orthorhombic Sr2Ba2LiB3N6 in Fmmm
functional: HSE
remark: doubtful: the cell and its end members may not have kept one structure
mixing enthalpy with respect to Im-3m LiSr4B3N6 and Im-3m LiBa4B3N6: -0.621 meV per atom